Computed values

[r2SCAN meta-GGA] amorphous In-Ga oxide (In:Ga = 2:1), In atom (bonded to 5 O; 3.63 Å from the defect) at interstitial H (charge +1; as a hydroxyl; nearest metals Ga at 2.4 Å, In at 2.7 Å, Ga at 2.8 Å, Ga at 3.0 Å and In at 3.2 Å) (remark: not checked against measurements; a learned potential made the glass; without the cell's charged background, about 0.2 eV higher per unit of positive charge; with the core hole its sign may differ): initial-state In 1s binding energy relative to the average for indium in the defect-free film = 0.26 eV, In 1s binding energy shift without final-state effects, relative to the same atom in the absence of the defect = 0.02 eV
[r2SCAN meta-GGA] amorphous 1:1:2 indium-gallium-zinc oxide, In atom (bonded to 5 O; 3.92 Å from the defect) at interstitial H (charge -1; as a hydroxyl; nearest metals Zn at 2.3 Å, Zn at 2.4 Å, In at 2.5 Å, Zn at 2.8 Å and Zn at 3.1 Å) (remark: not checked against measurements; a learned potential made the glass; metals trap two of the electrons, and in HSE06 such forms are almost never as stable as charge +1; without the cell's charged background, about 0.2 eV higher per unit of positive charge; with the core hole its sign may differ): initial-state In 1s binding energy relative to the average for indium in the defect-free film = -0.11 eV, In 1s binding energy shift without final-state effects, relative to the same atom in the absence of the defect = -0.38 eV
[r2SCAN meta-GGA] a-InGaZnO4 obtained at a quenching rate of 270 K ps⁻¹, In atom (bonded to 6 O; 3.28 Å from the defect) at an O vacancy holding two H (charge +2; as one H on metal and a hydroxyl; the missing O was bonded to 1 In, 1 Ga and 2 Zn; nearest metals Ga at 1.8 Å, Zn at 2.1 Å, In at 2.3 Å, Zn at 2.5 Å and Zn at 3.3 Å) (remark: not checked against measurements; a learned potential made the glass; without the cell's charged background, about 0.2 eV higher per unit of positive charge; with the core hole its sign may differ): initial-state In 1s binding energy relative to the average for indium in the defect-free film = 0.32 eV, In 1s binding energy shift without final-state effects, relative to the same atom in the absence of the defect = 0.18 eV
[r2SCAN meta-GGA] amorphous 4:2:3 indium-gallium-zinc oxide, In atom (with a share of the trapped electrons; neighbours O at 2.06, 2.09 and 2.24 Å; nearest metal Ga at 2.66 Å; 3.84 Å from the defect) at an O vacancy holding one H (charge -1; as H on metal; the missing O was bonded to 2 In and 1 Ga; nearest metals Ga at 1.7 Å, In at 2.1 Å, Zn at 2.7 Å, In at 3.4 Å and Zn at 3.5 Å) (remark: not checked against measurements; a learned potential made the glass; it may ionize in a larger cell; metals trap two of the electrons, and in HSE06 such forms are almost never as stable as charge +1; includes a lasting rearrangement of the glass; without the cell's charged background, about 0.2 eV higher per unit of positive charge; with the core hole its sign may differ): initial-state In 1s binding energy relative to the average for indium in the defect-free film = 0.02 eV, In 1s binding energy shift without final-state effects, relative to the same atom in the absence of the defect = 0.25 eV
[r2SCAN meta-GGA] a-InGaO (In:Ga = 1:1), In atom (bonded to 6 O; 2.71 Å from the defect) at interstitial H (charge -1; as a hydroxyl; nearest metals Ga at 2.3 Å, In at 2.5 Å, In at 2.7 Å, In at 2.7 Å and In at 2.9 Å) (remark: not checked against measurements; a learned potential made the glass; metals trap two of the electrons, and in HSE06 such forms are almost never as stable as charge +1; without the cell's charged background, about 0.2 eV higher per unit of positive charge; with the core hole its sign may differ): initial-state In 1s binding energy relative to the average for indium in the defect-free film = -0.38 eV, In 1s binding energy shift without final-state effects, relative to the same atom in the absence of the defect = 0.05 eV
[r2SCAN meta-GGA] amorphous In-Zn oxide (In:Zn = 1:3), In atom (bonded to 5 O; 3.66 Å from the defect) at interstitial H (charge -1; as a hydroxyl; nearest metals In at 2.4 Å, Zn at 2.5 Å, Zn at 2.6 Å, Zn at 2.8 Å and Zn at 2.9 Å) (remark: not checked against measurements; a learned potential made the glass; it may ionize in a larger cell; metals trap two of the electrons, and in HSE06 such forms are almost never as stable as charge +1; includes a lasting rearrangement of the glass; without the cell's charged background, about 0.2 eV higher per unit of positive charge; with the core hole its sign may differ): initial-state In 1s binding energy relative to the average for indium in the defect-free film = 0.06 eV, In 1s binding energy shift without final-state effects, relative to the same atom in the absence of the defect = 0.09 eV
[r2SCAN meta-GGA] amorphous 3:1:1 indium-gallium-zinc oxide, In atom (bonded to 5 O; 2.71 Å from the defect) at interstitial H (charge -1; as a hydroxyl; nearest metals In at 2.7 Å, In at 2.7 Å, In at 2.9 Å, In at 3.0 Å and Ga at 3.0 Å) (remark: not checked against measurements; a learned potential made the glass; metals trap two of the electrons, and in HSE06 such forms are almost never as stable as charge +1; without the cell's charged background, about 0.2 eV higher per unit of positive charge; with the core hole its sign may differ): initial-state In 1s binding energy relative to the average for indium in the defect-free film = 0.17 eV, In 1s binding energy shift without final-state effects, relative to the same atom in the absence of the defect = 0.33 eV
[r2SCAN meta-GGA] amorphous form of In2O3, In atom (bonded to 6 O; 2.74 Å from the defect) at interstitial H (charge -1; as a hydroxyl; nearest metals In at 2.3 Å, In at 2.6 Å, In at 2.7 Å, In at 2.8 Å and In at 3.0 Å) (remark: not checked against measurements; a learned potential made the glass; it may ionize in a larger cell; metals trap two of the electrons, and in HSE06 such forms are almost never as stable as charge +1; includes a lasting rearrangement of the glass; without the cell's charged background, about 0.2 eV higher per unit of positive charge; with the core hole its sign may differ): initial-state In 1s binding energy relative to the average for indium in the defect-free film = -0.12 eV, In 1s binding energy shift without final-state effects, relative to the same atom in the absence of the defect = 0.23 eV
[r2SCAN meta-GGA] amorphous 2:1:1 indium-gallium-zinc oxide, In atom (with a share of the trapped electrons; neighbours O at 2.13, 2.16, 2.17 and 2.39 Å; nearest metal Zn at 2.88 Å; 1.91 Å from the defect) at an O vacancy (charge 0; the missing O was bonded to 2 In and 2 Zn; nearest metals Zn at 1.6 Å, In at 1.9 Å, In at 2.2 Å, Zn at 2.4 Å and In at 3.5 Å) (remark: not checked against measurements; a learned potential made the glass; with the core hole its sign may differ): initial-state In 1s binding energy relative to the average for indium in the defect-free film = 0.71 eV, In 1s binding energy shift without final-state effects, relative to the same atom in the absence of the defect = 0.67 eV
[r2SCAN meta-GGA] amorphous 4:1:1 indium-gallium-zinc oxide, In atom (with a share of the trapped electrons; neighbours O at 2.12, 2.25, 2.27 and 2.64 Å; nearest metal In at 3.19 Å; 2.48 Å from the defect) at interstitial H (charge -1; as a hydroxyl; nearest metals In at 2.5 Å, Zn at 2.6 Å, In at 2.7 Å, In at 2.7 Å and In at 3.0 Å) (remark: not checked against measurements; a learned potential made the glass; it may ionize in a larger cell; metals trap two of the electrons, and in HSE06 such forms are almost never as stable as charge +1; without the cell's charged background, about 0.2 eV higher per unit of positive charge; with the core hole its sign may differ): initial-state In 1s binding energy relative to the average for indium in the defect-free film = 0.09 eV, In 1s binding energy shift without final-state effects, relative to the same atom in the absence of the defect = -0.31 eV
[r2SCAN meta-GGA] amorphous In-Ga-Zn oxide (In:Ga:Zn = 10:1:1), In atom (bonded to 5 O and 1 H; to 6 O without the defect; 2.12 Å from the defect) at an O vacancy holding one H (charge -1; as H on metal; the missing O was bonded to 4 In; nearest metals In at 1.7 Å, In at 1.9 Å, In at 2.2 Å, In at 3.1 Å and In at 3.7 Å) (remark: not checked against measurements; a learned potential made the glass; it may ionize in a larger cell; metals trap two of the electrons, and in HSE06 such forms are almost never as stable as charge +1; without the cell's charged background, about 0.2 eV higher per unit of positive charge; with the core hole its sign may differ): initial-state In 1s binding energy relative to the average for indium in the defect-free film = 0.27 eV, In 1s binding energy shift without final-state effects, relative to the same atom in the absence of the defect = 0.41 eV
[r2SCAN meta-GGA] amorphous 5:1:6 indium-gallium-zinc oxide, In atom (bonded to 6 O; to 5 O without the defect; 3.67 Å from the defect) at interstitial H (charge -1; as H on metal; nearest metals In at 1.9 Å, In at 2.0 Å, In at 2.2 Å, Zn at 2.9 Å and In at 3.5 Å) (remark: not checked against measurements; a learned potential made the glass; usually not the lowest form at this charge; includes a lasting rearrangement of the glass; without the cell's charged background, about 0.2 eV higher per unit of positive charge; with the core hole its sign may differ): initial-state In 1s binding energy relative to the average for indium in the defect-free film = -0.47 eV, In 1s binding energy shift without final-state effects, relative to the same atom in the absence of the defect = -0.58 eV
[r2SCAN meta-GGA] amorphous 2:1:2 indium-gallium-zinc oxide, In atom (bonded to 5 O; 2.50 Å from the defect) at interstitial H (charge +1; as a hydroxyl; nearest metals In at 2.5 Å, Ga at 2.7 Å, In at 2.7 Å, In at 2.9 Å and Ga at 2.9 Å) (remark: not checked against measurements; a learned potential made the glass; without the cell's charged background, about 0.2 eV higher per unit of positive charge; with the core hole its sign may differ): initial-state In 1s binding energy relative to the average for indium in the defect-free film = 0.45 eV, In 1s binding energy shift without final-state effects, relative to the same atom in the absence of the defect = 0.18 eV
[r2SCAN meta-GGA] a-InGaO (In:Ga = 3:1), In atom (bonded to 4 O; 3.94 Å from the defect) at interstitial H (charge +1; as a hydroxyl; nearest metals In at 2.5 Å, In at 2.7 Å, In at 2.7 Å, In at 2.9 Å and In at 3.2 Å) (remark: not checked against measurements; a learned potential made the glass; without the cell's charged background, about 0.2 eV higher per unit of positive charge; with the core hole its sign may differ): initial-state In 1s binding energy relative to the average for indium in the defect-free film = 0.51 eV, In 1s binding energy shift without final-state effects, relative to the same atom in the absence of the defect = -0.04 eV